Calculated properties

| formula | symmetry | case | functional | result |
|---|---|---|---|---|
| Co2In | P63/mmc, no. 194 | - | LAK | density of states within about 0.2 eV of the Fermi level 0.674 states/eV per atom; spin polarisation near the Fermi level -64.55 %; largest spin moment on one atom 2.074 μB |
| Mn3CP | Cmcm, no. 63 | - | r²SCAN | density of states within about 0.2 eV of the Fermi level 0.442 states/eV per atom; spin polarisation near the Fermi level -17.89 %; largest spin moment on one atom 2.749 μB |
| TaFe6Ga | P4/mmm | +3% uniaxial strain along [001], other dimensions held | r²SCAN | density of states within about 0.2 eV of the Fermi level 0.567 states/eV per atom; spin polarisation near the Fermi level -36.40 %; largest spin moment on one atom 2.435 μB |
| Sr4AuZn3 | Pmm2 | - | HSE12 | density of states within about 0.2 eV of the Fermi level 0.632 states/eV per atom |
| B5N4Sb | Imm2, no. 44 | - | GGA-PBEsol | density of states within about 0.2 eV of the Fermi level 0.186 states/eV per atom |
| Pr2Fe2O3Se2 | I4/mmm, no. 139 | biaxially strained by -1.5% in the (001) plane | r²SCAN | density of states within about 0.2 eV of the Fermi level 0.405 states/eV per atom; spin polarisation near the Fermi level -15.89 %; largest spin moment on one atom 3.515 μB; energy relative to the unstrained cell 5.004 meV/atom; mean in-plane stress, positive in tension -3.143 GPa |
| SrNi2P2 | I4/mmm, no. 139 | biaxially strained by -1.2% in the (110) plane | rSCAN | density of states within about 0.2 eV of the Fermi level 0.590 states/eV per atom |
| Rh2Mg3 | P-3m1, no. 164 | - | r²SCAN | density of states within about 0.2 eV of the Fermi level 0.348 states/eV per atom |